{"compound": "Ir2NiCo9", "space_group": "P-62m", "method": "GGA-PBEsol", "net magnetization [μB per atom]": 1.23}
{"compound": "Cu2TeF6", "space_group": "P-31m", "method": "SevenNet-l3i5+D3(BJ) (machine-learned potential)", "lowest zone-center optical phonon frequency (negative if imaginary) [cm^-1]": -85.13}
{"compound": "YLaCN2O2", "space_group": "P3m1", "system": "at a pressure of 5 GPa", "method": "HISS+SOC", "calculated band gap [eV]": 5.71}
{"compound": "ZrVGe", "space_group": "P4/nmm", "method": "r²SCAN", "D(E) averaged from about 0.4 eV below to about 0.4 eV above E_F [states/eV per atom]": 0.465, "highest phonon frequency at q = 0 for the cell used in the calculation [cm^-1]": 314.3}
{"compound": "Na2Au2Ba2Te3Se", "space_group": "P1", "method": "r²SCAN", "remark": "doubtful", "direction-averaged hole mass m_h (harmonic mean) [m₀]": 0.649}
{"compound": "Na2SiGeH6", "space_group": "Pm", "method": "GGA-PBEsol", "ε(0)": 9.9}
{"compound": "Zr4Pt4PbGeSn2", "space_group": "Cm", "method": "r²SCAN", "average high-frequency dielectric constant": 16.38, "long-wavelength refractive index n_∞ averaged over polarisation directions": 4.047}
{"compound": "Li2CuBi", "space_group": "Cmcm", "method": "HSE", "K_0 [GPa]": 31}
{"compound": "RhNb", "space_group": "P2/m", "system": "at a pressure of 6 GPa", "method": "r²SCAN", "remark": "without LO-TO splitting", "highest optical phonon frequency at Γ [cm^-1]": 221}
{"compound": "Mo3Co", "space_group": "Immm", "system": "under uniaxial strain of +0.5% in the [001] direction", "method": "LDA", "D(E) averaged from about 0.2 eV below to about 0.2 eV above E_F [states/eV per atom]": 1.245, "Fermi-surface average of v_F [10⁵ m/s]": 2.974, "spin polarisation of the electronic states near the Fermi level [%]": -20.11, "maximum local spin moment [μB]": 0.923}
{"compound": "Al4CuCoTi4", "space_group": "Amm2", "method": "vdW-DF3-opt2", "cell volume per atom [Å³ per atom]": 14.6}
{"compound": "Al3InN3As", "space_group": "R3m", "system": "(0001)-plane biaxial strain: +1.5%", "method": "LDA", "D(E) averaged from about 0.2 eV below to about 0.2 eV above E_F [states/eV per atom]": 0.144, "average in-plane stress (σ_xx + σ_yy)/2 (tensile > 0) [GPa]": 2.746}
{"compound": "tetragonal CHN", "method": "vdW-DF-C09", "calculated band gap [eV]": 5.99}
{"compound": "AlTe", "space_group": "Fm-3m", "method": "MS2", "cell volume per atom [Å³ per atom]": 24.0}
{"compound": "In2HgSe4", "space_group": "P-42m", "method": "PET-OMat-S (machine-learned potential)", "lowest zone-center optical phonon frequency (negative if imaginary) [cm^-1]": 36.95}
{"compound": "Ru4CrV3", "space_group": "Im-3m", "method": "GGA-PBEsol", "lowest zone-center optical phonon frequency (negative if imaginary) [cm^-1]": -85.40}